Q: What does harmonic transition-state theory on RPBE//rev-vdW-DF2 give for the reaction Mo(CH2CHCH2)Cp(CO)2* + O* → Mo(CH2CCH2)Cp(CO)2* + OH* on Mo(111)?
A: The log10 of the forward rate constant in s⁻¹ (200 °C, per site at unit coverages) is 0.5, the log10 of the forward rate constant in s⁻¹ (300 °C, per site at unit coverages) is 3.0, the log10 of the forward rate constant in s⁻¹ (400 °C, per site at unit coverages) is 4.7 and the log10 of the backward rate constant in s⁻¹ (300 °C, per site at unit coverages) is 1.1.

Q: What does harmonic transition-state theory on rev-vdW-DF2 give for the reaction Ni(CH2CHCH2)(Cp)* → Ni(CH2CHCH)(Cp)* + H* on Ni/Si-terminated NiSi(010) (axes b < a < c) (remark: this method missed its lab check on barriers)?
A: The log10 of the forward rate constant in s⁻¹ (200 °C) is 5.0, the log10 of the forward rate constant in s⁻¹ (300 °C) is 6.5, the log10 of the forward rate constant in s⁻¹ (400 °C) is 7.5 and the log10 of the reaction probability per collision from the gas (300 °C) is 0.0.

Q: What does harmonic transition-state theory on rev-vdW-DF2 give for the reaction chd* → cyclo[CH2CHCHCHCHCH]* + H* on Ir(111) precovered with 2.9 PF3 per nm² (1.03 nm² cell, chd: 1,3-cyclohexadiene) (remark: this method missed its lab check on clean surfaces' barriers; may be too fast, as any rise to the separated fragments isn't counted)?
A: The log10 of the forward rate constant in s⁻¹ (200 °C) is 7.8, the log10 of the forward rate constant in s⁻¹ (300 °C) is 8.7 and the log10 of the forward rate constant in s⁻¹ (400 °C) is 9.4.

Task: estimate the harmonic transition-state theory on r²SCAN+rVV10//rev-vdW-DF2 result for the reaction Ti(N(CH3)2)3(Cp)* → Ti(CH3NCH2)(N(CH3)2)2(Cp)* + H* on N/Ti-terminated TiN(100) (remark: the same calculation in rev-vdW-DF2 missed its lab check on barriers; the barrier may be too low, as DFT didn't follow the whole path).
Answer: log10 of the forward rate constant in s⁻¹ (200 °C) 4.1, log10 of the forward rate constant in s⁻¹ (300 °C) 5.5, log10 of the forward rate constant in s⁻¹ (400 °C) 6.5, log10 of the backward rate constant in s⁻¹ (300 °C, per site at unit coverages) 2.9 and log10 of the reaction probability per collision from the gas (300 °C) -1.7

Q: What does harmonic transition-state theory on optB88-vdW//rev-vdW-DF2 give for the surface reaction Al(C2H5)Cl2* → Al(C2H5)Cl* + Cl* over η2-CuAl(001) (Al/Cu termination, b < c < a setting) (remark: the same calculation in rev-vdW-DF2 missed its lab check on barriers)?
A: The log10 of the forward rate constant in s⁻¹ (200 °C) is 8.5, the log10 of the forward rate constant in s⁻¹ (300 °C) is 9.3, the log10 of the forward rate constant in s⁻¹ (400 °C) is 9.9, the log10 of the backward rate constant in s⁻¹ (300 °C, per site at unit coverages) is 10.1 and the log10 of the reaction probability per collision from the gas (300 °C) is 0.0.

Task: estimate the harmonic transition-state theory on r²SCAN+rVV10//rev-vdW-DF2 result for the Si2Cl6* → 2SiCl3* step on Si-terminated NbSi2(10-12) + 7.8 Cl/nm² (1.53 nm² cell) (remark: the same calculation in rev-vdW-DF2 missed its lab check on clean surfaces' barriers; the surface itself rearranges; the layer rearranges into a lower form than its reference; counts from the reactant's rearranged layer; the top may be too high, as its layer is in a higher form than the reactant's; only an estimate, as no saddle converged; may be too fast, as any rise to the separated fragments isn't counted).
Answer: log10 of the forward rate constant in s⁻¹ (200 °C) -39.4, log10 of the forward rate constant in s⁻¹ (300 °C) -30.0 and log10 of the forward rate constant in s⁻¹ (400 °C) -23.4

Q: What does harmonic transition-state theory on r²SCAN+rVV10//rev-vdW-DF2 give for the Langmuir–Hinshelwood step NiCl2* + BH2* → NiCl* + BH2Cl* on Ni(111) (remark: the same calculation in rev-vdW-DF2 missed its lab check on barriers; only an estimate, as no saddle converged)?
A: The log10 of the forward rate constant in s⁻¹ (200 °C, per site at unit coverages) is 7.3, the log10 of the forward rate constant in s⁻¹ (300 °C, per site at unit coverages) is 8.1, the log10 of the forward rate constant in s⁻¹ (400 °C, per site at unit coverages) is 8.7 and the log10 of the backward rate constant in s⁻¹ (300 °C, per site at unit coverages) is 12.4.

Q: What does harmonic transition-state theory on RPBE//rev-vdW-DF2 give for the reaction Ru(PhEt)(chd)* → Ru(PhEt)* + chd* on Ru(0001) precovered with 3.8 NH per nm² (1.59 nm² cell, PhEt: ethylbenzene, chd: 1,3-cyclohexadiene) (remark: the path may rise further; only an estimate, as no saddle converged; may be too fast, as any rise to the separated fragments isn't counted; the reactant is unbound in this method, so this means little)?
A: The log10 of the forward rate constant in s⁻¹ (200 °C) is -4.9, the log10 of the forward rate constant in s⁻¹ (300 °C) is -2.0 and the log10 of the forward rate constant in s⁻¹ (400 °C) is 0.0.

Q: What does harmonic transition-state theory on RPBE//rev-vdW-DF2 give for RhCl3* → RhCl2* + Cl* on Al/Rh-terminated RhAl(110) with 5.9 Cl/nm² preadsorbed (1.01 nm² cell) (remark: an adsorbed state may be short-lived; the saddle has no imaginary mode on a rigid slab; may be too fast, as any rise to the separated fragments isn't counted)?
A: The log10 of the forward rate constant in s⁻¹ (200 °C) is 11.8, the log10 of the forward rate constant in s⁻¹ (300 °C) is 12.0 and the log10 of the forward rate constant in s⁻¹ (400 °C) is 12.1.

Q: What does harmonic transition-state theory on RPBE//rev-vdW-DF2 give for the reaction (CH3)2NNH2* → N(CH3)2* + NH2* on Rh(111) precovered with 1.3 hfac per nm² (1.57 nm² cell, hfac: hexafluoroacetylacetonate) (remark: may be too fast, as any rise to the separated fragments isn't counted)?
A: The log10 of the forward rate constant in s⁻¹ (200 °C) is 9.0, the log10 of the forward rate constant in s⁻¹ (300 °C) is 9.9 and the log10 of the forward rate constant in s⁻¹ (400 °C) is 10.6.

Q: What does harmonic transition-state theory on rev-vdW-DF2 give for the reaction Zr(C2H5)Cl3* → ZrCl3* + C2H5* on Al-terminated D023-ZrAl3(110) (remark: this method missed its lab check on barriers)?
A: The log10 of the forward rate constant in s⁻¹ (200 °C) is 7.7, the log10 of the forward rate constant in s⁻¹ (300 °C) is 8.9, the log10 of the forward rate constant in s⁻¹ (400 °C) is 9.7 and the log10 of the backward rate constant in s⁻¹ (300 °C, per site at unit coverages) is 11.1.

Task: estimate the harmonic transition-state theory on r²SCAN+rVV10//rev-vdW-DF2 result for the elementary step MoBr2* + H* → MoBr* + HBr* on hexagonal MoSi2(10-11) with Si termination (remark: the same calculation in rev-vdW-DF2 missed its lab check on barriers).
Answer: log10 of the forward rate constant in s⁻¹ (200 °C, per site at unit coverages) -2.6, log10 of the forward rate constant in s⁻¹ (300 °C, per site at unit coverages) 0.2, log10 of the forward rate constant in s⁻¹ (400 °C, per site at unit coverages) 2.1 and log10 of the backward rate constant in s⁻¹ (300 °C, per site at unit coverages) 11.9

Q: What does harmonic transition-state theory on rev-vdW-DF2 give for the reaction HfNF2* → HfNF* + F* on Hf/N-terminated HfN(100) (remark: this method missed its lab check on barriers)?
A: The log10 of the forward rate constant in s⁻¹ (200 °C) is 0.3, the log10 of the forward rate constant in s⁻¹ (300 °C) is 2.6, the log10 of the forward rate constant in s⁻¹ (400 °C) is 4.1 and the log10 of the backward rate constant in s⁻¹ (300 °C, per site at unit coverages) is 5.1.

Task: estimate the harmonic transition-state theory on rev-vdW-DF2 result for the reaction SiH3N(CH3)2* → N(CH3)2* + SiH3* on Si-terminated MnP-type RhSi(011) (axes b < a < c) precovered with 3.8 PF3 per nm² (1.58 nm² cell) (remark: this method missed its lab check on clean surfaces' barriers; the layer rearranges into a higher form than its reference, and a lower one may exist; an adsorbed state may be short-lived; it may split as it lands; the barrier may be far too high, as the path may not begin at the reactant's lowest pose; only an estimate, as no saddle converged; may be too fast, as any rise to the separated fragments isn't counted).
Answer: log10 of the forward rate constant in s⁻¹ (200 °C) 9.0, log10 of the forward rate constant in s⁻¹ (300 °C) 9.7 and log10 of the forward rate constant in s⁻¹ (400 °C) 10.2

Task: estimate the harmonic transition-state theory on optB88-vdW//rev-vdW-DF2 result for CHCHNH(ads) → CHCHN(ads) + H(ads) on Al-terminated NiAl(100) (remark: the same calculation in rev-vdW-DF2 missed its lab check on barriers).
Answer: log10 of the forward rate constant in s⁻¹ (200 °C) 0.8, log10 of the forward rate constant in s⁻¹ (300 °C) 3.0, log10 of the forward rate constant in s⁻¹ (400 °C) 4.5 and log10 of the backward rate constant in s⁻¹ (300 °C, per site at unit coverages) -0.8

Task: estimate the harmonic transition-state theory on optB88-vdW//rev-vdW-DF2 result for dissociation of adsorbed cyclo[C(CH3)(SiCl)CHCHCHCH] into adsorbed MeCp and adsorbed SiCl on Si-terminated HfSi(210), with axes b < c < a (remark: the same calculation in rev-vdW-DF2 missed its lab check on barriers; a lower path, on which other bonds change too, may exist).
Answer: log10 of the forward rate constant in s⁻¹ (200 °C) 6.6, log10 of the forward rate constant in s⁻¹ (300 °C) 7.8, log10 of the forward rate constant in s⁻¹ (400 °C) 8.6 and log10 of the backward rate constant in s⁻¹ (300 °C, per site at unit coverages) 4.3

Task: estimate the harmonic transition-state theory on RPBE//rev-vdW-DF2 result for the reaction AlCl3* → AlCl2* + Cl* on Al-terminated RuAl(100) precovered with 1.9 chd per nm² (1.61 nm² cell, chd: 1,3-cyclohexadiene) (remark: the saddle has no imaginary mode on a rigid slab; may be too fast, as any rise to the separated fragments isn't counted).
Answer: log10 of the forward rate constant in s⁻¹ (200 °C) 7.0, log10 of the forward rate constant in s⁻¹ (300 °C) 8.0, log10 of the forward rate constant in s⁻¹ (400 °C) 8.8 and log10 of the reaction probability per collision from the gas (300 °C, if the layer doesn't block it) 0.0

Q: What does harmonic transition-state theory on RPBE//rev-vdW-DF2 give for the surface step Ti(C6H6)2* → Ti(C6H6)* + C6H6* on Si-terminated C54-TiSi2(111) with a preadsorbed CH3 coverage of 7.7 nm⁻² (1.82 nm² cell) (remark: the surface itself rearranges; may be too fast, as any rise to the separated fragments isn't counted; the reactant is unbound in this method, so this means little)?
A: The log10 of the forward rate constant in s⁻¹ (200 °C) is -8.6, the log10 of the forward rate constant in s⁻¹ (300 °C) is -4.9 and the log10 of the forward rate constant in s⁻¹ (400 °C) is -2.3.

Q: What does harmonic transition-state theory on r²SCAN+rVV10//rev-vdW-DF2 give for the reaction (EtCp)* → CH3CH2CCHCHCHCH* on Co/Si-terminated CoSi2(110) (remark: the same calculation in rev-vdW-DF2 missed its lab check on barriers)?
A: The log10 of the forward rate constant in s⁻¹ (200 °C) is 6.8, the log10 of the forward rate constant in s⁻¹ (300 °C) is 7.8, the log10 of the forward rate constant in s⁻¹ (400 °C) is 8.4 and the log10 of the backward rate constant in s⁻¹ (300 °C) is 7.3.

Task: estimate the harmonic transition-state theory on optB88-vdW//rev-vdW-DF2 result for the reaction AlH3(N(CH3)3)* → AlH3* + N(CH3)3* on Al-terminated θ-CuAl2(001) precovered with 2.2 hfac per nm² (1.83 nm² cell, hfac: hexafluoroacetylacetonate) (remark: the same calculation in rev-vdW-DF2 missed its lab check on clean surfaces' barriers; the surface itself rearranges; the layer rearranges into a lower form than its reference; the layer has a lower arrangement that the search missed; counts from the reactant's rearranged layer; the search may have missed a lower arrangement of the layer; no saddle, and the path may rise further; may be too fast, as any rise to the separated fragments isn't counted).
Answer: log10 of the forward rate constant in s⁻¹ (200 °C) 4.7, log10 of the forward rate constant in s⁻¹ (300 °C) 6.4 and log10 of the forward rate constant in s⁻¹ (400 °C) 7.6

Q: What does harmonic transition-state theory on optB88-vdW//rev-vdW-DF2 give for the reaction CNH2* → NH2* + C* on Si/Ti-terminated Ti5Si3(0001) (remark: the same calculation in rev-vdW-DF2 missed its lab check on barriers; the program warned about an electronic state; a lower path, on which other bonds change too, may exist)?
A: The log10 of the forward rate constant in s⁻¹ (200 °C) is 2.0, the log10 of the forward rate constant in s⁻¹ (300 °C) is 4.0 and the log10 of the forward rate constant in s⁻¹ (400 °C) is 5.5.

Q: What does harmonic transition-state theory on RPBE//rev-vdW-DF2 give for the reaction Ni(CH2CHCH2)(Cp)* + H* → Ni(CH2CHCH2)* + CpH* on Al-terminated Ni2Al3(10-11) (remark: the path may rise further; only an estimate, as no saddle converged)?
A: The log10 of the forward rate constant in s⁻¹ (200 °C, per site at unit coverages) is 3.9, the log10 of the forward rate constant in s⁻¹ (300 °C, per site at unit coverages) is 5.3, the log10 of the forward rate constant in s⁻¹ (400 °C, per site at unit coverages) is 6.2 and the log10 of the backward rate constant in s⁻¹ (300 °C, per site at unit coverages) is -12.6.

Task: estimate the harmonic transition-state theory on r²SCAN+rVV10//rev-vdW-DF2 result for the reaction AlCl2* → AlCl* + Cl* on Al/Co-terminated CoAl(110) precovered with 5.5 P per nm² (0.91 nm² cell) (remark: the same calculation in rev-vdW-DF2 missed its lab check on clean surfaces' barriers; the energy of spin polarization is rev-vdW-DF2's; the program warned about an electronic state; the saddle has no imaginary mode on a rigid slab; the surface itself rearranges; the slab's lower magnetic state isn't used).
Answer: log10 of the forward rate constant in s⁻¹ (200 °C) 0.7, log10 of the forward rate constant in s⁻¹ (300 °C) 2.7 and log10 of the forward rate constant in s⁻¹ (400 °C) 4.2

Task: estimate the harmonic transition-state theory on r²SCAN+rVV10//rev-vdW-DF2 result for Cl loss from adsorbed SiCl4 to give SiCl3* and Cl* on the Co/Si termination of CoSi(100) in the presence of preadsorbed Si (13.7 atoms nm⁻²) (1.17 nm² cell) (remark: the same calculation in rev-vdW-DF2 missed its lab check on clean surfaces' barriers; the saddle is mainly another motion than the bond's breaking; the slab's lower magnetic state isn't used; may be too fast, as any rise to the separated fragments isn't counted).
Answer: log10 of the forward rate constant in s⁻¹ (200 °C) 4.8, log10 of the forward rate constant in s⁻¹ (300 °C) 6.1, log10 of the forward rate constant in s⁻¹ (400 °C) 7.0 and log10 of the reaction probability per collision from the gas (300 °C) -6.0